Computed values

DFT (r2SCAN) gives the substitutional-interstitial Ti-C pair (Ti on the Ir site) in Ir in Fm-3m (108-site supercell, 2.14 Å apart, sharing 4 host neighbours, C beside 5 Ir) (remark: not checked against measurements; the interaction reaches far, so further shells and periodic images may matter) an E_b (positive if bound) of 0.311 eV.
r²SCAN+rVV10 gives individual Sc atom on a free-standing 1H-WS2 membrane with a single-atom W vacancy (remark: this method missed its lab check) an E_sheet + E_free atom − E_sheet+atom at the most stable site of 10.99 eV, a formation energy at the most stable site, referenced to bulk Sc of -6.79 eV and an energy relative to an adatom on the pristine sheet at its deepest site of -9.12 eV.
rev-vdW-DF2 on r²SCAN+rVV10 geometries predicts that one Ni atom on free-standing monolayer 1H-MoS2 with two S vacancies, one in each face and as close as they can be, at 2% biaxial tension (remark: the same calculation in r2SCAN+rVV10 missed its lab check) has an E_sheet + E_free atom − E_sheet+atom at the most stable site of 4.32 eV and an energy relative to an adatom on the pristine sheet at its deepest site of -0.82 eV.
DFT (r2SCAN) gives a pair of substitutional ruthenium atoms on the Al sublattice of Al in Fm-3m (108-site supercell, 3.12 Å apart, on lattice sites 2.82 Å apart, sharing 4 host neighbours) (remark: this method missed its lab check on indium's pairs in Cu and Ag; the interaction reaches far, so further shells and periodic images may matter; may not be converged with the k-mesh) an E_b (positive if bound) of 0.055 eV.